formula, symmetry, system, functional, remark, γ_surf [J m-2]
(100) CaTiN2 surface, Pmmn, 9.0 Å thick layer, optB88-vdW, doubtful: it includes the strain energy of another functional's geometry, 1.4